compound  symmetry  case  theory  shortest P-N interatomic distance [Å]  shortest P-Ta interatomic distance [Å]  P offset from the closest perfect-lattice N position (a vacancy) [Å]
TaN  P-6m2  phosphorus interstitial, lowest-energy site, kick-out configuration: P on N site with the N atom ejected, P coordinated by 1 N and 6 Ta, host N off lattice sites  r2SCAN  2.14  2.32  0.01